Simulation summary

TlFe(SeO4)2 [P321] was studied in r2SCAN+U, where its density equals 4.79 g/cm³ and its energy above competing phases equals 50 meV/atom. Within hybrid DFT (HSE06), RbMn4AsTe3 [Amm2] is found to have a calculated least direct gap of 2.10 eV. LiSrVO4 [Fdd2] was studied in DFT (r2SCAN), where its density equals 3.85 g/cm³, its energy above competing phases equals 92 meV/atom and its cohesive energy equals 5.59 eV/atom. Within DFT (r2SCAN), CoOsSbO6 [P42nm] is found to have a net magnetic moment of 0.1 μB per atom. KNa2BO3 [Pmmn] was studied in DFT (r2SCAN), where its formation energy equals -2.1 eV per atom. KCd2ScTe4 [P-3m1] was studied in DFT (r2SCAN), where its formation energy equals -1.0 eV per atom. LiHoF4 [P2/m] was studied in r2SCAN+rVV10, where its density equals 5.87 g/cm³. Experiment gives LiHoF4 (scheelite, I41/a) a density of 5.72 g/cm³. Within r2SCAN+U, BaSr3Co4O12 [P-1] is found to have a largest atomic moment of 2.53 μB, a magnetisation of 0.63 T, a size of the spin polarisation at Fermi level of 25 % and a lead of parallel spins over the best other order of 62 meV per magnetic atom. Within DFT (r2SCAN), AgBi2VO6 [Cm] is found to have a shear modulus of 18 GPa and a Young's modulus of 51 GPa. RbSm2CuSe4 [Cmcm] was studied in DFT (PBE), where its density equals 5.69 g/cm³ and its energy above competing phases equals -23 meV/atom. Within hybrid DFT (HSE06), Cu3TeS3Cl [R3m] is found to have a calculated least direct gap of 1.96 eV. Within DFT (r2SCAN), Heusler Rh2MnGe [Fm-3m] is found to have a density of 10.07 g/cm³, an energy above competing phases of -31 meV/atom, a cohesive energy of 5.08 eV/atom and a states at Fermi level of 0.28 per eV per atom.